crystalline W3Ir/a-HfO2 stack / r2SCAN with HSE06 band edges (remark: a learned potential made the glass; doubtful) / EF − Ev at the interface: 3.671 eV